Compound & Symmetry & Case & Functional & Result \\
\hline
BBe2CuS4 & I-4 & temperature: 300 & DFT-HSE06 & HSE06 κph(300 K) along the crystallographic c axis from the Peierls–Boltzmann equation 20.76 W m⁻¹ K⁻¹ \\
Br7CsCu4Pb & F-43m & - & DFT-HSE06 & calculated energy gap 3.15 eV \\